bare β-Si3N4(0001), band of the C-H stretch of CH3 bonded to Si (the higher in wavenumber of 2 such; one mode per cell) at the reacting site after the step SiMe3(NMe2) → SiMe3* + NMe2*, 1.5 nm² cell
functional: DFT (PBEsol)
remark: such values missed their lab check in r2SCAN+rVV10; the product may have lower forms
harmonic normal-mode frequency: 3052 1/cm

amorphous In-Ga-Zn-O (In:Ga:Zn = 1:1:2), O atom (neighbours Ga at 1.82 Å (which has 4 O), Ga at 1.86 Å (3 O), Zn at 1.97 Å (4 O); 3.42 Å from the defect) at an O vacancy with one H 2.2 Å away (charge 0; as H on metal; the missing O was bonded to 2 Ga and 1 Zn; the metals nearest to the vacant site are Ga at 1.9 Å, Zn at 2.5 Å, Ga at 2.7 Å, Zn at 3.1 Å and Zn at 3.2 Å)
functional: HSE06 on r2SCAN geometries
remark: a learned potential made the glass; this form is never the stable one in HSE06
local s spin magnetization inside the PAW sphere: 0.008 electrons
p-electron spin moment of the atom within its PAW sphere: 0.059 electrons

zinc-blende Si<sub>0.5</sub>Ge<sub>0.5</sub>, vanadium interstitial, an ordered alloy, charge +2, spin 3/2, about Td symmetry, nucleus: Ge with 4 Si at 2.39 to 2.40 Å, 4.91 Å from the atom with the most spin, mean of 4 alike
functional: DD-PBE0 on HSE06 geometries
remark: the isotropic part lacks core polarization
isotropic hyperfine coupling A<sub>iso</sub> of the ⁷³Ge nucleus: -3.47 MHz
⁷³Ge dipolar hyperfine constant T (A∥ = a<sub>iso</sub> + 2T): -0.44 MHz

atomic O adsorbate on the Ni<sub>2</sub>Al<sub>3</sub>(10-11) surface with Al termination
functional: rev-vdW-DF2
d<sub>min</sub>(O–Al), adsorbate O to surface Al: 1.86 Å

cubic diamond (C), Si<sub>C</sub>-H<sub>i</sub>, spin-polarized, total moment 1 μB at charge state 0 and 0 μB at charge state -1, not the lowest-energy structure but a metastable one at charge state 0
functional: HISS
remark: the pair isn't bound at some charges; this method missed its lab check
E(0/-) - E<sub>VBM</sub>: 3.75 eV
E<sub>CBM</sub> - E(0/-): 2.27 eV

reactant complex of the gas-phase ligand exchange Cu(P(CH3)3)(acac) + SiH2Cl2 → Cu(P(CH3)3)Cl + SiH2ClOC(CH3)(CHC(CH3)(O)), singlet; acac: acetylacetonate
functional: PBE0-D3(BJ)//ωB97X-D3(BJ)
remark: not checked against measurements
ΔH_298 with respect to the isolated reactants: -35.8 kJ/mol

an O vacancy near the interface of amorphous Al2O3 on ZnO(11-20), 2.1 Å into the amorphous Al2O3 from interface 1, total charge +2, reaction: H in the O vacancy + H on a nearby anion → the vacancy + H2
functional: r2SCAN meta-GGA
remark: one path at one site in one model; only one step of a longer route, starting from an intermediate; the reactants have a lower arrangement; only H's modes are counted; not checked against measurements
ΔE<sub>ZPE</sub>‡ (forward, H): -0.132 eV
ZPE correction to E<sub>a</sub>,fwd with D in place of H: -0.093 eV
zero-point correction to the reverse barrier with hydrogen: -0.061 eV
ΔZPE‡_rev (D): -0.043 eV
ZPE correction to the reaction energy (H): -0.071 eV
ΔE<sub>ZPE</sub> (reaction, D): -0.050 eV

OH on CO-precovered Ir(211) (9.1 CO/nm²), slab area 1.09 × 10⁻¹⁴ cm² per cell
functional: r2SCAN+rVV10//rev-vdW-DF2
remark: the same calculation in rev-vdW-DF2 missed its lab check on clean surfaces
ΔE<sub>f</sub> [H<sub>2</sub>O(g)/H<sub>2</sub>(g) reference]: 0.29 eV
adsorption energy difference from the bare surface (positive if weaker): 1.12 eV